Simulation summary

crystal & case & method & remark & shortest distance across the vacancy, Al-Al [Å] \\
\hline
V_O in a TiN(001)-electrode stack of amorphous Al$_2$O$_3$ & 3.5 angstrom from the electrode's outer atomic plane at interface no. 2, inside non-crystalline Al$_2$O$_3$, bonding partners 3 Al, 8.6×10¹³ per square centimetre & HSE06 & one site in one model & 2.59 \\
V_O in an Mo(110)/a-Al$_2$O$_3$/Mo(110) stack with 6.2 extra O atoms per nm² & 3.7 angstrom from the electrode's outer atomic plane at interface no. 1, inside non-crystalline Al$_2$O$_3$, bonding partners 3 Al, 8.9×10¹³ per square centimetre & r2SCAN & one site in one model & 2.75 \\